{"compound": "elementary step Mo(N(CH3)2)(NH)* → Mo(NH)* + N(CH3)2* over β-Mo2N(001) with mixed Mo/N termination", "method": "rev-vdW-DF2", "remark": "this method missed its lab check", "forward activation barrier from the adsorbed reactant [eV]": 1.67}
{"compound": "non-crystalline HfO2 with 6.7 surface OH groups per square nanometer", "system": "reaction [C4H9S]* + HfI4 → I* + [C4H9S]HfI3 at a full inhibitor layer of butanethiol (bound by BuSH + OH* → C4H9S* + H2O; 3.3 per nm²), less one molecule per cell,, supercell area of 1.19 nm²", "method": "optB88-vdW//r2SCAN+rVV10", "remark": "not checked against measurements; in the adsorbed product the ligand only bridges to the surface; one patch of a glass that a learned potential made", "energy change of reaction from isolated reactants to adsorbed products [eV]": -1.45}
{"compound": "Mg-doped monoclinic Hf0.5Zr0.5O2 (P21/c) with Mg on 3.12% of cation sites and charge-compensating vacancies on 1.56% of O sites", "system": "Zr16Hf15MgO63 SQS supercell, one configuration, matched to the polar phase's (111) plane at -2% biaxial strain, own lowest-energy orientation", "method": "HSE06 on r2SCAN+rVV10 geometries", "remark": "not checked against measurements; the monoclinic phase is strongly distorted", "theoretical E_g (counting any defect levels) [eV]": 5.52}
{"compound": "elementary step Ta(NH)I2(ad) → TaI2(ad) + NH(ad) on ε-TaN(10-11) terminated by N atoms", "method": "r2SCAN+rVV10//rev-vdW-DF2", "remark": "the same calculation in rev-vdW-DF2 missed its lab check; the saddle has no imaginary mode on a rigid slab", "forward activation barrier from the adsorbed reactant [eV]": 1.06}
{"compound": "titanium", "space_group": "P6_3/mmc, #194", "system": "randomly placed interstitial O atoms, N_defects/N_sites = 3.1/100, static ions, directional average", "method": "LDA + Kubo-Greenwood on PBEsol geometries", "remark": "not checked against measurements; the extrapolation to zero broadening is over 20% unsure; may be somewhat high, as the method gives the perfect crystal a resistivity too", "electrical resistivity in the T → 0 limit [micro-ohm cm]": 36.2, "residual electrical resistivity normalized by defect concentration [μΩ cm per % of sites]": 12}
{"compound": "bare (0001) face of ruthenium", "system": "reaction [C5H14NSi]* + Ru(EtCp)(dmpd) → dmpd* + [C5H14NSi]Ru(EtCp)* (Ru(EtCp)(dmpd) = (2,4-dimethylpentadienyl)(ethylcyclopentadienyl)ruthenium) at a full inhibitor layer of (dimethylamino)trimethylsilane (bound by SiMe3(NMe2) → SiC5H14N* + ½ H2; 1.9 per nm²), supercell area of 1.57 nm²", "method": "rev-vdW-DF2//r2SCAN+rVV10", "remark": "not checked against measurements; from a constrained structure, not a true saddle", "ΔE_TS (vs. separated reactants) [eV]": 4.16, "E_a from the adsorbed state [eV]": 4.76}
{"compound": "Al7BN8", "space_group": "Cm, #8", "system": "hafnium substituting for aluminum (Hf_Al), chemically ordered alloy, 4b position with a first shell of 4 N at a mean radius of 1.90 Å, each μ fixed at its elemental-phase value", "method": "HSE", "remark": "a hybrid suits this metal reservoir poorly; not checked against measurements", "defect formation energy at the valence band maximum (q = -3) [eV]": 15.84}
{"compound": "gas-phase dissociation TaCl4(SMe)⁻ → TaCl4 + SMe⁻", "method": "ωB97M-V//ωB97X-D3(BJ)", "remark": "not checked against measurements", "0 K dissociation energy [eV]": 3.42}
{"compound": "COOH(ads) → CO2(ads) + H(ads) on NiSi(010) (Ni/Si termination, b < a < c)", "method": "optB88-vdW//rev-vdW-DF2", "remark": "the same calculation in rev-vdW-DF2 missed its lab check", "forward activation barrier from the adsorbed reactant [eV]": 0.54}
{"compound": "O⁻ + IrF3⁺ ion-pair channel of gas-phase IrOF3 under electron impact", "method": "r2SCAN-D4//ωB97X-D3(BJ)", "remark": "not checked against measurements; includes a large, rough spin-orbit shift; a ground state's spin is unsure", "0 K thermochemical limit for the reaction [eV]": 13.57}
{"compound": "a single Cu adatom on W(110) with Al in a quarter of its top layer", "method": "RPBE", "remark": "not checked against measurements; the added element's arrangement is assumed", "adatom migration barrier for hopping in the most favorable direction [eV]": 0.439}
{"compound": "alpha-alumina", "space_group": "R-3c, #167", "system": "oxygen–chlorine defect pair (O_i–Cl_O), charge +1, atom: Al with 5 O at 1.76 to 2.04 Å and 1 Cl at 2.30 Å, 2.3 Å from the defect", "method": "PBEsol ΔSCF on r2SCAN geometries", "remark": "such values missed their lab check, which had only other elements", "Al 2p binding energy shift with respect to the pristine bulk [eV]": 0.72}
{"compound": "amorphous InGaZnO_x (In/Ga/Zn molar ratio 1/3/2)", "system": "O atom (bonded to 3 Ga; 2.58 Å from the defect) at interstitial H (charge -1; as H on metal; nearest metals Zn at 1.6 Å, Ga at 1.8 Å, Zn at 2.8 Å, Zn at 2.9 Å and Ga at 2.9 Å)", "method": "HSE06 on r2SCAN geometries", "remark": "such values missed their lab check; a learned potential made the glass; usually not the lowest form at this charge", "¹⁷O QCC (C_Q) [MHz]": 6.25}
{"compound": "Si(NHSiH3)2(NH2)-NH2 + H2O reaction in aqueous solution (Si–N cleavage, silicon nitride cluster model)", "system": "associative mechanism in pure water, 3 extra explicit H2O, alternative to the lowest-energy path found", "method": "ωB97M-V/C-PCM//B3LYP-D4", "remark": "this method missed its lab check; ωB97M-V's Si-N barriers are far below those from measured etch rates", "largest free energy barrier at 25 °C measured from the reactants or any preceding minimum [kJ mol⁻¹]": 85.4}
{"compound": "thermal ALD of TiAl on Al-terminated γ-TiAl(110) from Ti(C6H6)2, then Al(CH3CH(CH2)CH3)3", "system": "doses: 10 Pa for 2 s then 100 Pa for 10 s, with 5 s purges", "method": "a mean-field microkinetic model on RPBE//rev-vdW-DF2 (worse than guessing on published processes)", "remark": "this model missed its lab check; the model has no sink for the precursor's carbon, so any that stays limits growth; saturation is unsure, as dense layers rebuild the surface; no growth of TiAl; that may be false, as this functional puts deposition too far uphill", "net Al loading per cycle at T = 400 °C [atoms/nm²]": 0.00, "net Ti loading per cycle at T = 400 °C [atoms/nm²]": 0.00}
{"compound": "SiHF3 adsorbed on the Si-terminated NbSi2(10-12) surface", "method": "rev-vdW-DF2", "remark": "this method missed its lab check; some starts fell apart, so it may be short-lived", "E_ads (negative if bound) [eV]": -0.23, "E_form (ref. HF(g), SiH4(g), H2(g)) [eV]": -4.14}
{"compound": "a-InGaZnO4 cooled at a rate of 270 × 10¹² K/s", "system": "In atom (neighbours O at 2.04, 2.12, 2.22, 2.28 and 2.48 Å; nearest metal Ga at 2.99 Å; 2.04 Å from the defect) with the most spin in its sphere at an O vacancy (charge +1; the missing O was bonded to 2 In and 2 Zn; nearest metals Zn at 1.8 Å, In at 2.0 Å, Zn at 2.1 Å, In at 2.4 Å and Ga at 3.4 Å)", "method": "LAK on r2SCAN geometries", "remark": "not checked against measurements; a learned potential made the glass; it may ionize in a larger cell; the isotropic part lacks core polarization; this form is never the stable one in HSE06", "A_iso(¹¹⁵In) [MHz]": 2218, "¹¹⁵In hyperfine interaction along the principal axis of weakest coupling [MHz]": 2163, "principal value of A(¹¹⁵In) with the second-largest magnitude [MHz]": 2168, "¹¹⁵In HFCC (largest-magnitude principal component) [MHz]": 2323}
{"compound": "an isolated pair of neutral Ar and Hf atoms", "system": "lowest electronic state found, head-on collision, by centre-of-mass energy", "method": "scalar-relativistic MP2", "remark": "not checked against measurements; lacks spin-orbit coupling, which matters here", "apsis of the collision at 1 eV [Å]": 2.358, "apsis of the collision at 3 eV [Å]": 2.020, "apsis of the collision at 10 eV [Å]": 1.693, "apsis of the collision at 30 eV [Å]": 1.391, "apsis of the collision at 100 eV [Å]": 1.080}
{"compound": "gaseous TaCl4(OMe)", "system": "name: tetrachloro(methoxo)tantalum", "method": "binary-encounter-Bethe (BEB) theory on Hartree-Fock orbitals with an ωB97M-V threshold", "remark": "not checked against measurements; Hartree-Fock's electronic state may differ from DFT's", "⟨σ_ion v⟩ for Maxwellian electrons at kT_e = 2 eV [m³/s]": 2.4e-16, "⟨σ_ion v⟩ for Maxwellian electrons at kT_e = 3 eV [m³/s]": 2.6e-15, "⟨σ_ion v⟩ for Maxwellian electrons at kT_e = 5 eV [m³/s]": 2.1e-14, "⟨σ_ion v⟩ for Maxwellian electrons at kT_e = 10 eV [m³/s]": 1.2e-13}
{"compound": "short-circuited Pt(001)/PbTiO3(001)/Pt(001) capacitor with a tetragonal P4mm film", "system": "25 cation planes thick, ending in PbO, fcc Pt strained to fit the film, abrupt single-domain model, planes counted from the interface that the polarization points away from", "method": "r2SCAN+rVV10", "remark": "not checked against measurements", "mean Bader charge per cation in cation plane 1 [e]": 1.43, "mean Bader charge per cation in cation plane 2 [e]": 2.28, "mean Bader charge per cation in cation plane 3 [e]": 1.43, "mean Bader charge per cation in cation plane 4 [e]": 2.29, "mean Bader charge per cation in cation plane 5 [e]": 1.43, "mean Bader charge per cation in cation plane 6 [e]": 2.29}
{"compound": "neutral B–N bond hydrolysis in B(OH)2–NHSiH3 (SiBN cluster model) in water", "system": "extra explicit H2O: 3, medium: pure water, mechanism: associative", "method": "r2SCAN-D4/SMD//B3LYP-D4", "remark": "this method missed its lab check", "G_rel of the reactant complex (RC) at 25 °C, with the infinitely separated reactants set to zero [kJ mol⁻¹]": 10.3, "G(first intermediate, adduct) − G(separated reactants) at 25 °C [kJ mol⁻¹]": 59.4, "ΔG‡ of TS2 (3 H transfers) measured from the separated reactants at 25 °C [kJ mol⁻¹]": 64.1, "free energy of intermediate 2 (an adduct) with respect to the isolated reactants at 25 °C [kJ mol⁻¹]": 18.7, "free energy of the third transition state (B-N bond breaking) with respect to the isolated reactants at 25 °C [kJ mol⁻¹]": 25.4, "free energy of the product complex with respect to the isolated reactants at 25 °C [kJ mol⁻¹]": -9.7}
{"compound": "single Re adatom on free-standing monolayer h-BN with an H-terminated six-atom ring vacancy (6 rim atoms, one H each)", "method": "HSE06+rVV10 on r2SCAN+rVV10 geometries", "remark": "the same calculation in r2SCAN+rVV10 missed its lab check; a lower state that displaces an atom of the sheet isn't counted", "energy at the most stable site relative to an adatom on the pristine sheet [eV]": 0.07}
{"compound": "the reaction CH3N* → CH2N* + H* on Ir(111)", "method": "harmonic transition-state theory on RPBE//rev-vdW-DF2", "log10 of the forward rate constant in s⁻¹ at 200 °C": 1.5, "log10 of the forward rate constant in s⁻¹ at 300 °C": 3.5, "log10 of the forward rate constant in s⁻¹ at 400 °C": 4.9, "log10 of the reverse rate coefficient in s⁻¹ per surface site at 300 °C, for unit coverages of the reacting species": 5.5}
{"compound": "cubic indium oxide", "system": "hydrogen–nitrogen defect pair (H_i–N_O), charge +1, spin 1/2, about C1 symmetry, nucleus: In with 4 O at 2.07 to 2.23 Å and 1 N at 2.15 Å, 2.15 Å from the atom with the most spin", "method": "PBEsol on HSE06 geometries", "remark": "this charge is never the stable one", "C_Q(¹¹⁵In) [MHz]": 156, "N↑ − N↓ in the atom's Voronoi cell [electrons]": -0.006}
{"compound": "wurtzite AlN(0001) film sandwiched between Co-terminated CoAl(001) electrodes under short-circuit conditions", "system": "single-domain film of 8 cation layers, abrupt interfaces, CsCl-type CoAl coherently strained to the film", "method": "RPBE on r2SCAN+rVV10 geometries", "remark": "the same calculation in HSE06 missed its lab check", "Φ_n (P pointing away from the interface) [eV]": 2.70, "conduction-band offset from the electrode Fermi level (P toward the interface) [eV]": 2.17, "hole Schottky barrier height with polarization pointing away from the interface [eV]": 1.62, "hole Schottky barrier height with polarization pointing toward the interface [eV]": 2.15}
{"compound": "α-quartz silica", "space_group": "P3_221, #154", "system": "vacancy–tin defect pair (V_O–Sn_Si), charge +1, spin 1/2, about C1 symmetry, nucleus: Si with 4 O at 1.60 to 1.62 Å, 3.31 Å from the atom with the most spin", "method": "HSE", "remark": "this charge is never the stable one", "N↑ − N↓ in the atom's Voronoi cell [electrons]": 0.007, "site-projected net spin of s character (PAW sphere) [electrons]": 0.003, "p-projected spin magnetization within the atom's PAW sphere [electrons]": 0.004, "d-orbital spin population in the atom's PAW sphere [electrons]": 0.002}
{"compound": "host-network oxygen near the interface of a-InGaZnO4 covered by a-SiO2", "system": "3.3 Å into the amorphous InGaZnO4 from interface 1, total charge +1, reaction: O-H → H on another O, sought towards the channel's middle", "method": "r2SCAN + harmonic transition-state theory", "remark": "one path at one site in one model; only H's modes are counted; no tunnelling; not checked against measurements", "k_f,H/k_f,D at 125 °C": 3.9, "k_f,H/k_f,D at 400 °C": 2.4}
{"compound": "threefold-coordinated N with a dangling bond (bonded to two Ga and one Al) near Si3N4/Al0.25Ga0.75N interfaces on polar Al0.25Ga0.75N faces", "system": "0.9 Å into the Al0.25Ga0.75N from interface 2, the N face, (000-1), of Al0.25Ga0.75N against Si3N4, total charge 0, reaction: N• + H2 → N-H + H", "method": "r2SCAN+rVV10", "remark": "one path at one site in one model; the released atom ends up bonded, not free; not checked against measurements", "forward reaction barrier [eV]": 0.25, "reverse reaction barrier [eV]": 0.82, "reaction energy [eV]": -0.58}
{"compound": "rutile-structured TiO2 with 2 aluminum substituted for titanium and 1 missing oxygen atom per 16 formula units", "system": "most energetically favorable configuration examined, (101) film epitaxially constrained to the SnO2 lattice, symmetry P1, ideal rutile parent-cell axes", "method": "r2SCAN+rVV10", "remark": "not checked against measurements; the rutile cell can't hold a distortion that may lower it; for one orientation of the dopants; undoped rutile TiO2 comes out much too soft; includes local shifts around the defects", "mean Ti polar displacement along the a axis [Å]": 0.014, "site-averaged Ti polar displacement δ_b [Å]": 0.020, "average polar displacement of Ti along c [Å]": 0.061, "ionic polarisation using formal charges [μC/cm²]": 11.5}
{"compound": "wurtzite-structure GaN with 12.5% cation-site occupancy by titanium and 4.17% charge-compensating metal-site vacancies", "system": "zero stress, one Ga40Ti6N48 special quasirandom structure (SQS)", "method": "r2SCAN+rVV10", "remark": "not checked against measurements", "lattice parameter a [Å]": 3.196, "unit-cell edge c [Å]": 5.166}
{"compound": "aqueous conversion of [TaO(C2HO4)(C2O4)(H2O)2] (pentagonal bipyramidal, singlet, ligand bound by 4 carboxyl O, protonated at carboxyl O) to [Ta(C2O4)2(OH)(H2O)2] (pentagonal bipyramidal, singlet, ligand bound by 4 carboxyl O)", "system": "balanced by liquid water; ligand, in any protonation state: oxalate", "method": "PBE0-D3(BJ)/SMD//B3LYP-D4 with no outer waters", "remark": "not checked against measurements", "ΔG⦵ at 25 °C [kJ mol⁻¹]": -7.4}
{"compound": "ilmenite-type silver bismuthate", "system": "crystal structure from r2SCAN", "method": "r²SCAN", "remark": "its Fermi surface is small, so slight doping could change this greatly", "v_F (Fermi-surface average) [×10⁵ m/s]": 2.37}